Computed values

r²SCAN+rVV10 gives a surface Zr atom (bonded to 6 O, and to O of the adsorbate; 1.8 Å below the adsorbate-free surface's top heavy atom) beside intact adsorbed MoO2Cl2 on ZrO2(-111) (monoclinic, hydroxylated, bridging OH at 4.5 nm⁻²) (coverage 0.75 per nm²) (remark: a bond of the surface opens) a shortest bond length Zr-O of 2.02 Å, a longest bond length Zr-O of 2.26 Å and a bond length Zr-O (to the adsorbate) of 2.24 Å.